crystal  space group  method  energy above the convex hull [meV/atom]  energy of cohesion [eV atom⁻¹]  ρ_calc [g/cc]  ΔEf with SOC [eV atom⁻¹]
monoclinic Cs3PaSn2S6  C2/m  r²SCAN+rVV10  23  4.21  4.86  -1.332